bare (111)-oriented iridium surface, surface Ir atom (bonded to 9 Ir, and to N and Si of the adsorbate; level with the adsorbate-free surface's top heavy atom) beside reacted trisilylamine (split into H3NSi3 (on Ir) and 6 × H (on Ir)), adsorbate coverage of 0.98 per nm²
functional: r2SCAN ΔSCF on r2SCAN+rVV10 geometries
remark: its lab check passed, but had no case like this; other products may be lower
Ir 4f7/2 binding energy (referenced to the Fermi level, calibrated to one measured line): 60.81 eV
XPS chemical shift of Ir 4f7/2 from the substrate component: 0.00 eV
Ir 4f7/2 CLS in the initial-state approximation, relative to the substrate peak: -0.12 eV
relaxation contribution to the Ir 4f7/2 chemical shift with respect to the substrate peak: 0.12 eV